First-principles data

orthorhombic TaNbGe in Fmmm, no. 69, +2% uniaxial strain parallel to [001] by LDA => V/N 16.3 A^3/atom
orthorhombic Y3TaS7 in Cmcm, no. 63 by PBEsol => V/N 22.4 A^3/atom
Hg2Sn2As3Sb in C2 by LDA => V/N 29.3 A^3/atom
La3GaIn2 in P4/mmm by BEEF-vdW => V/N 30.1 A^3/atom
orthorhombic Sc2PdLi in Immm, no. 71 by HISS => V/N 18.5 A^3/atom
L12 Mn3Ge, +1% (001) biaxial strain by optB86b-vdW => V/N 11.9 A^3/atom
triclinic RbCdIrI2Br2Cl2 in P1, no. 1 by r2SCAN => V/N 34.9 A^3/atom
rhombohedral Hf2BTe in R-3m, no. 166 by SOGGA => V/N 18.2 A^3/atom